First-principles data

Compound & Case & Functional & Remark & Local band energy relative to E$_{F}$ in cation plane 1, with the defect minus without [eV] & Local band energy relative to E$_{F}$ in cation plane 2, with the defect minus without [eV] & Local band energy relative to E$_{F}$ in cation plane 3, with the defect minus without [eV] & Local band energy relative to E$_{F}$ in cation plane 4, with the defect minus without [eV] & Local band energy relative to E$_{F}$ in cation plane 5, with the defect minus without [eV] & Local band energy relative to E$_{F}$ in cation plane 6, with the defect minus without [eV] \\
\hline
a shorted capacitor of polar (Pca21) Hf0.5Zr0.5O2 (001) between Nb-ended NbN(111) electrodes & 8 cation planes thick, ordered alloy, rock-salt NbN strained to fit the film, abrupt single-domain model, polarization counted from cubic fluorite, polarized from bottom to top, with one O moved from the film's outermost layer into the electrode at the bottom interface, one per 79 Å², neutral cell, planes counted from the interface that the polarization points away from & r²SCAN+rVV10 & not checked against measurements; an electrode reconstructed; the defect may be spread over several sites & -0.05 & -0.05 & -0.06 & -0.05 & -0.03 & -0.02 \\